Simulation summary

[PBEsol] Li2HfPt2Ag (No. 123): cell volume per atom = 15.4 Å³ per atom
[r²SCAN+rVV10] Cs2AlOHF5 (No. 12): cell volume per atom = 16.6 Å³ per atom